Calculated properties

With r2SCAN+rVV10, we obtain for the PH3 adsorption complex on clean Mo(110) (coverage 0.89 per nm², intact) (remark: at best metastable, as a reacted form is lower in r2SCAN+rVV10) a shortest bond from adsorbate P to surface Mo of 2.86 Å, a shortest bond from adsorbate H to surface Mo of 2.11 Å and a largest change in P-H bond length on adsorption of 0.086 Å. With HSE06 on r2SCAN+rVV10 geometries, we obtain for a freestanding (101)-oriented HfO2 thin film 4 cation layers thick, cut from the ferroelectric orthorhombic Pca2_1 phase (polar axis c, with 1 × (OH⁻ added on the positive face and H⁺ added on the negative face) per 36 Å² cell) (remark: not checked against measurements; sensitive to the arrangement of H; the k-mesh can miss a band edge) an ionisation energy (polarization's positive face) of 6.85 eV, an ionisation energy (polarization's negative face) of 6.95 eV, an electron affinity (polarization's positive face) of 1.46 eV, an electron affinity (polarization's negative face) of 1.56 eV and a computed band gap (counting any surface states) of 5.39 eV.